Simulation summary

Measurements on Kr (solid, Fm-3m) find a band gap of 11.7 eV. At the HSE06+D3 level, Kr (Fm3̄m) shows a calculated smallest direct gap of 8.651 eV and a hole mass (harmonic mean over directions) of 2.668 m_e.
At the HSE06 hybrid DFT level, GaVO₄ (C2/m) shows a calculated smallest direct gap of 3.764 eV.
According to r2SCAN meta-GGA, MgCu2-type ScAl₂ (using the UAl₂ cell parameters) has a density of states within about 0.2 eV of the Fermi level of 0.592 states/eV per atom.
At the DFT (PBEsol) level, Mg3GeZn3O7 (R3m) shows a volume of 12.4 Å³/atom.
At the HSE06 hybrid DFT level, Sr₂PtCu (P6₃/mmc) (biaxial ε∥ = +1.5%, (0001) plane) shows a volume of 33.4 Å³/atom.
According to HSE06 hybrid DFT, TiSi₂O₆ (C2) (uniaxial strain ∥ [010]: +3.6%) has a calculated smallest direct gap of 6.113 eV.
At the DFT (PBEsol) level, ordered In₀.₇₅Al₀.₂₅P (R3̄m) (uniaxial strain ∥ [0001]: +1.5%) shows an energy relative to the unstrained cell of 1.063 meV/atom and a uniaxial stress, positive in tension of 1.223 GPa.
According to r2SCAN meta-GGA, AuAs3O6 (P2/m) (remark: doubtful: the gap is so narrow that the bands may be inverted) has an electron effective mass of 0.61 m_e.
At the DFT-LDA level, Ti3Sn (Pm-3m) shows a density of states within about 0.2 eV of the Fermi level of 1.492 states/eV per atom, a mean Fermi velocity of 2.082 10⁵ m/s, a shear modulus (Hill average) of 28.62 GPa, a Young's modulus (Hill average) of 80.06 GPa, an elastic constant C11 of 131.9 GPa and an elastic constant C12 of 131.2 GPa.
According to PET-OMat-S (machine-learned potential), Fe₅GaAl₂ (P4₂/mmc) has a formation energy of -0.18 eV/atom.
At the MACE-MPA-0 (machine-learned potential) level, Fe₄Co₄N (I4/mmm) (applied [110]–[001] shear of +2.4%) shows an energy relative to the unstrained cell of 2.545 meV/atom and a shear stress of 3.099 GPa.
According to r2SCAN meta-GGA, V₄Cr (R3̄m) (uniaxial strain ∥ [0001]: -3%) has a density of states within about 0.2 eV of the Fermi level of 1.414 states/eV per atom, an energy relative to the unstrained cell of 4.563 meV/atom and a uniaxial stress, positive in tension of -3.233 GPa.
At the PBEsol+DMFT level, NiTlTe (C2/m) shows a largest lasting moment of a d shell in the paramagnet of 0.050 μB, a largest instantaneous moment of a d shell of 0.954 μB and a mass enhancement of the quasiparticles of 1.185.
At the r2SCAN meta-GGA level, ZrNiZnSi₂ (I4̄m2) shows a bulk modulus of 155 GPa.
At the DFT (PBEsol) level, Fe₆Co (R3̄m) shows an elastic constant C44 of 90.75 GPa, a Poisson's ratio (Hill average) of 0.292, a longitudinal speed of sound in a polycrystal of 6.338 km/s, a transverse speed of sound in a polycrystal of 3.433 km/s and an elastic Debye temperature of 513.5 K.
According to r²SCAN+SOC, La₂Pd₂Cu (C2/m) has a density of states within about 0.2 eV of the Fermi level of 0.641 states/eV per atom.
According to SevenNet-l3i5+D3(BJ) (machine-learned potential), K2Cu2TiSe4 (C222) has a lowest optical phonon at the zone centre (negative if imaginary) of 51.62 cm⁻¹.
At the DFT-LDA level, Fe₅CoPd₂Ni₂ (P4/mmm) (biaxial ε∥ = +2%, (001) plane) shows a calculated band gap of 0.00 eV.
According to DFT (PBEsol), ordered CdSe₀.₇₅Te₀.₂₅ (R3m) has a formation energy of -0.50 eV/atom.
According to AK13, ZnInAsSe (R3m) has an onset of strong absorption (10 per μm) of 2.503 eV, a reflectance at 589 nm of 25.77 %, a refractive index at 589 nm of 3.044, an extinction coefficient at 589 nm of 0.222, a refractive index at 193 nm of 1.677 and an extinction coefficient at 193 nm of 1.980.
According to DFT (PBEsol), Sc2MnCuGe4 (Amm2) has a formation energy of -0.46 eV/atom.
At the DFT-LDA level, cubic CsCdCl3 (Pm-3m) (remark: without LO-TO splitting) shows a highest zone-center phonon of 262 cm-1.
According to HSEsol, TaPt₃ (I4/mmm) has a lowest optical phonon at the zone centre (negative if imaginary) of 78.05 cm⁻¹.
At the HSEsol level, FeRuPt₄Ni₄ (P4mm) (biaxial ε∥ = -0.75%, (110) plane) shows a calculated band gap of 0.00 eV.